DFT results

interfacial B at coincident Ir(111)/TiN(001), 1.02 nm² of interface per solute atom, surface cell ratio 16:11, relative rotation 4.3°, residual TiN strain 3.6% / 0.3% by DFT (r2SCAN) (remark: not checked against measurements; an idealized interface, with no sites tried inside the TiN) → free-surface segregation energy from an interstitial site in bulk Ir (negative if bound), solute on the TiN fracture surface 0.66 eV